{"compound": "Ge(SeO₃)₂", "space_group": "Pa3̄", "method": "r2SCAN+rVV10", "formation energy [eV per atom]": -1.18}